Simulation summary

## bare AlN(101̄0) surface, Cl atom (bonded to Cl) of intact adsorbed Cl2, coverage 1.08 per nm²
r2SCAN ΔSCF on r2SCAN+rVV10 geometries results
remark: not checked against measurements; at best metastable, as a reacted form is lower
Cl 2p3/2 binding energy shift relative to Cl bonded to Cl in gas-phase Cl₂: -5.67 eV
initial-state term of ΔEB(Cl 2p3/2) relative to Cl bonded to Cl in gaseous Cl₂: -2.63 eV
Cl 2p3/2 final-state shift with respect to Cl bound to Cl in gas-phase Cl₂: -3.04 eV

## bare (1̄11) surface of monoclinic ZrO₂, Cl atom (in Cl3Ti; bonded to Ti) of the adsorbed product of the step TiCl3* → TiCl2* + Cl* (earlier: TiCl4 dissociates at its bond to Cl), coverage 0.75 per nm²
HSE06 ΔSCF on r2SCAN+rVV10 geometries results
remark: not checked against measurements; the product may have lower forms
Cl 2p3/2 binding energy shift relative to Cl bonded to Ti in gas-phase TiCl₄: -2.18 eV

## adsorbate-free Cu(100), Cl atom (bonded to 4 Cu of the surface; one of 2 alike) of reacted Cl2 (split into 2 × Cl (on Cu)), coverage 0.99 per nm²
PBEsol ΔSCF on r2SCAN+rVV10 geometries results
remark: not checked against measurements; other products may be lower
Cl 2p3/2 XPS BE shift (ref. Cl bonded to Cl in Cl₂ gas, adsorbate-free surface WF added): -4.47 eV

## amorphous Al2O3 with 7.2 OH per nm², Cl atom (bonded to Ta; accepting an H bond from O; one of 4 alike) of intact adsorbed TaCl5, coverage 0.90 per nm²
r2SCAN ΔSCF on r2SCAN+rVV10 geometries results
remark: not checked against measurements; one small patch, and a learned potential made the glass; the surface is metastable, as it has a lower form; a bond of the surface opens
Cl 2p3/2 chemical shift referenced to gas-phase TaCl₅, mean of 5 Cl bonded to Ta: -2.69 eV
initial-state contribution to the Cl 2p3/2 XPS shift relative to Cl bonded to Ta in the isolated TaCl₅ molecule, averaged over 5 such atoms: -1.96 eV
final-state (screening) contribution to the Cl 2p3/2 binding-energy shift relative to Cl bonded to Ta in gaseous TaCl₅, averaged over 5 such atoms: -0.73 eV

## GaN(10-10), with one F on each top Ga and one H on each top N, Cl atom (in Cl4Hf; bonded to Hf, and to Ga of the surface; accepting an H bond from N) of reacted HfCl4 (turned into Cl4FHf (with F from the slab, on F and Ga)), coverage 1.01 per nm²
r2SCAN ΔSCF on r2SCAN+rVV10 geometries results
remark: not checked against measurements; other products may be lower
Cl 2p3/2 binding energy shift relative to Cl bonded to Hf in gas-phase HfCl₄: -0.77 eV
initial-state contribution to the chlorine 2p3/2 chemical shift from chlorine bonded to hafnium in HfCl₄ vapour: 0.67 eV
screening contribution to the Cl 2p3/2 binding energy shift with respect to Cl bound to Hf in gaseous HfCl₄: -1.44 eV

## β-Si₃N₄(0001) (6.0 NH₂/nm², 6.0 NH/nm²), Cl atom (in Cl4H5HfN3Ta; bonded to Ta; Cl-Ta 2.40 Å) of the adsorbed product of the step Hf-N-H* + TaCl5 → Hf-N-TaCl4* + HCl (earlier: HfCl4 binds at N-H and loses Cl as HCl, then NH3 replaces the grafted group's Cl with NH2, releasing HCl (three times)), coverage 0.67 per nm²
PBEsol ΔSCF on r2SCAN+rVV10 geometries results
remark: not checked against measurements; the product may have lower forms
Cl 2p3/2 chemical shift referenced to gas-phase TaCl₅, mean of 5 Cl bonded to Ta: -4.66 eV

## HfO₂(001) (monoclinic, aminated, 3.8 bridging NH₂ + 3.8 bridging OH per nm²), Cl atom (bonded to Mo) of intact adsorbed MoO2Cl2, coverage 0.95 per nm²
HSE06 ΔSCF on r2SCAN+rVV10 geometries results
remark: not checked against measurements; the surface is metastable, as it has a lower form
Cl 2p3/2 binding energy shift relative to Cl bonded to Mo in gas-phase MoO₂Cl₂: -3.13 eV

## adsorbate-free Mo(110), Cl atom (bonded to W) of intact adsorbed WOCl4, coverage 0.89 per nm²
RPBE ΔSCF on r2SCAN+rVV10 geometries results
remark: not checked against measurements; partly dissociated, with a bond stretched by over 18%; at best metastable, as a reacted form is lower; a charge-transfer final state, so the main line may lie higher
Cl 2p3/2 binding energy shift relative to Cl bonded to W in gas-phase WOCl₄ (work function of the adsorbate-free surface added): -3.62 eV

## adsorbate-free Co(0001), Cl atom (bonded to 3 Co of the surface; one of 4 alike) of reacted SnCl4 (split into Sn (on Co) and 4 × Cl (on Co)), coverage 1.19 per nm²
r2SCAN ΔSCF on r2SCAN+rVV10 geometries results
remark: not checked against measurements; other products may be lower
Cl 2p3/2 binding energy shift relative to Cl bonded to Sn in gas-phase SnCl₄ (work function of the adsorbate-free surface added): -2.60 eV
Cl 2p3/2 BE shift, initial-state part (adsorbate-free surface WF added, reference: Cl bonded to Sn in gas-phase SnCl₄): 0.22 eV
electronic relaxation part of the work-function-corrected chlorine 2p3/2 XPS shift vs. Cl attached to Sn in SnCl₄ vapour (Φ of the adsorbate-free surface added): -2.82 eV

## fluorinated wurtzite ZnO(10-10), with 11.9 F per nm², Cl atom (bonded to 2 Zn of the surface) of reacted HCl (split into Cl (on Zn) and H (on O)), coverage 0.75 per nm²
r2SCAN ΔSCF on r2SCAN+rVV10 geometries results
remark: not checked against measurements; the surface is metastable, as it has a lower form; other products may be lower
Cl 2p3/2 binding energy shift relative to Cl bonded to H in gas-phase HCl: -1.67 eV
initial-state contribution to the chlorine 2p3/2 chemical shift from chlorine bonded to hydrogen in HCl vapour: 0.88 eV
screening contribution to the Cl 2p3/2 binding energy shift with respect to Cl bound to H in gaseous HCl: -2.55 eV

## adsorbate-free Pt(111), Cl atom (in ClF; bonded to F, and to Pt of the surface) of reacted ClF3 (split into ClF (on Pt) and 2 × F (on Pt)), coverage 0.94 per nm²
r2SCAN ΔSCF on r2SCAN+rVV10 geometries results
remark: not checked against measurements; other products may be lower
shift in Cl 2p3/2 core ionisation energy (binding energy plus adsorbate-free surface work function) relative to chlorine attached to 3 F in ClF₃ gas: -7.54 eV
initial-state Cl 2p3/2 binding energy shift (vs. Cl bound to 3 F in gaseous ClF₃, work function of the adsorbate-free surface added): -2.91 eV
final-state (FS) term of the Cl 2p3/2 CLS (ref. Cl bound to 3 F in ClF₃ gas, adsorbate-free surface WF added): -4.63 eV

## bare, distorted (100) surface of cubic TaN, Cl atom (bonded to Ta of the surface) of reacted InCl3 (split into Cl2In (on Ta) and Cl (on Ta)), coverage 0.65 per nm²
r2SCAN ΔSCF on r2SCAN+rVV10 geometries results
remark: not checked against measurements; the thin slab distorts; the surface is metastable, as it has a lower form; the slab is probably too thin, so it may be 0.4 eV off; other products may be lower
Cl 2p3/2 binding energy shift relative to Cl bonded to In in gas-phase InCl₃ (work function of the adsorbate-free surface added): -4.25 eV
Cl 2p3/2 BE shift, initial-state part (adsorbate-free surface WF added, reference: Cl bonded to In in gas-phase InCl₃): -1.97 eV
electronic relaxation part of the work-function-corrected chlorine 2p3/2 XPS shift vs. Cl attached to In in InCl₃ vapour (Φ of the adsorbate-free surface added): -2.28 eV

## bare β-Ga₂O₃ (010) surface, Cl atom (bonded to 2 Ga of the surface) of reacted MoO2Cl2 (split into ClMoO2 (on Ga and O) and Cl (on Ga)), coverage 0.73 per nm²
r2SCAN ΔSCF on r2SCAN+rVV10 geometries results
remark: not checked against measurements; the surface is metastable, as it has a lower form; other products may be lower
Cl 2p3/2 binding energy shift relative to Cl bonded to Mo in gas-phase MoO₂Cl₂: -1.23 eV
initial-state contribution to the chlorine 2p3/2 chemical shift from chlorine bonded to molybdenum in MoO₂Cl₂ vapour: 0.02 eV
screening contribution to the Cl 2p3/2 binding energy shift with respect to Cl bound to Mo in gaseous MoO₂Cl₂: -1.25 eV

## α-cristobalite SiO2(101) with 2.4 OSiMe3 and 2.4 OH per nm², Cl atom (bonded to Nb; Cl-Nb 2.32 Å; one of 4 alike) of intact adsorbed NbCl5, coverage 0.61 per nm²
PBEsol ΔSCF on r2SCAN+rVV10 geometries results
remark: not checked against measurements; one of several forms of this termination
Cl 2p3/2 chemical shift referenced to gas-phase NbCl₅, mean of 5 Cl bonded to Nb: -2.02 eV

## bare In₀.₅Ga₀.₅As(110) surface, Cl atom (bonded to Hf; one of 2 alike) of intact adsorbed HfCl4, coverage 0.69 per nm²
PBEsol ΔSCF on r2SCAN+rVV10 geometries results
remark: not checked against measurements; the alloy is an ordered stand-in
Cl 2p3/2 binding energy shift relative to Cl bonded to Hf in gas-phase HfCl₄: -2.56 eV

## Ir(111)-(2×2) with 0.25 ML of O in fcc sites, Cl atom (in Cl4Ta; bonded to Ta, and to Ir of the surface; Cl-Ta 2.79 Å, Cl-surface Ir 2.37 Å) of reacted TaCl5 (split into Cl4Ta (on Ir and O) and Cl (on Ir)), coverage 0.98 per nm²
PBEsol ΔSCF on r2SCAN+rVV10 geometries results
remark: not checked against measurements; other products may be lower
ΔEB(Cl 2p3/2) + Φ(adsorbate-free surface), relative to the average over 5 Cl bonded to Ta in gaseous TaCl₅: -2.50 eV

## C-type (bixbyite) In₂O₃(111) without adsorbates, Cl atom (in Cl3Hf; bonded to Hf) of reacted HfCl4 (split into Cl3Hf (on In and O) and Cl (on In)), coverage 0.56 per nm²
r2SCAN ΔSCF on r2SCAN+rVV10 geometries results
remark: not checked against measurements; other products may be lower
Cl 2p3/2 binding energy shift relative to Cl bonded to Hf in gas-phase HfCl₄: -2.48 eV
initial-state contribution to the chlorine 2p3/2 chemical shift from chlorine bonded to hafnium in HfCl₄ vapour: -1.34 eV
screening contribution to the Cl 2p3/2 binding energy shift with respect to Cl bound to Hf in gaseous HfCl₄: -1.14 eV

## bare W(110), Cl atom (bonded to Ta, and to 2 W of the surface; one of 2 alike) of intact adsorbed TaCl5, coverage 0.88 per nm²
RPBE ΔSCF on r2SCAN+rVV10 geometries results
remark: not checked against measurements; partly dissociated, with a bond stretched by over 18%; at best metastable, as a reacted form is lower
ΔEB(Cl 2p3/2) + Φ(adsorbate-free surface), relative to the average over 5 Cl bonded to Ta in gaseous TaCl₅: -1.98 eV